Computed values

[HSE06-D3(BJ)//r2SCAN+rVV10] H-terminated Si₀.₅Ge₀.₅(100)-(2×1) with one H per dimer atom, etch step (*GeH)(*Si)2Si(OH) + H2O(g) + H2O(g) → (*Si)2Si(OH)2 + *GeH2 + H2O(g) (H2O breaking the Si-Ge dimer bond, with a second H2O as the proton's relay), at the Si that starts bonded to O at 1.66, Si at 2.35, Si at 2.36 and Ge at 2.47 Å, whose 2.47 Å bond breaks, 1.22 nm² cell (remark: not checked against measurements; one random arrangement of the alloy): total binding energy of the two coadsorbed reactants relative to the free molecules and surface (negative if bound) = -0.83 eV, reaction energy ΔEr (free reactants → free products) = -0.89 eV, relative energy of the adsorbed product state (separated reactants = 0) = -1.18 eV, energy required to desorb the volatile reaction product = 0.29 eV
[rev-vdW-DF2//r2SCAN+rVV10] a-SiO₂ surface at a coverage of 4.1 F nm⁻², etch step (*O)2SiF2 + HF(g) + NH3(g) → (*O)SiF3 + *OH + NH3(g) (HF breaking the Si-O back bond, with NH3 as the proton's relay; once the site has reacted with 1 HF), at the Si that starts bonded to F at 1.56, F at 1.57, O at 1.60 and O at 1.60 Å, whose 1.60 Å bond breaks, 1.45 nm² cell (remark: not checked against measurements; one patch of a glass that a learned potential made; one site of one small amorphous model; the surface is metastable, as it has a lower form): total binding energy of the two coadsorbed reactants relative to the free molecules and surface (negative if bound) = -1.16 eV, reaction energy ΔEr (free reactants → free products) = -0.63 eV, relative energy of the adsorbed product state (separated reactants = 0) = -1.24 eV, energy required to desorb the volatile reaction product = 0.62 eV
[RPBE//r2SCAN+rVV10] OH/NH-terminated β-Si₃N₄(0001) (6.0 OH/nm², 6.0 NH/nm²), etch step (*N)2(*NH)Si(OH) + H2O(g) + H2O(g) → (*N)(*NH)Si(OH)2 + *NH + H2O(g) (H2O breaking the Si-N back bond (to *N), with a second H2O as the proton's relay), 1.50 nm² cell (remark: not checked against measurements; the surface is metastable, as it has a lower form): total binding energy of the two coadsorbed reactants relative to the free molecules and surface (negative if bound) = -0.48 eV, reaction energy ΔEr (free reactants → free products) = 1.38 eV, ΔE_rxn (separated reactants → separated products, best site found) = 0.43 eV, relative energy of the adsorbed product state (separated reactants = 0) = 1.24 eV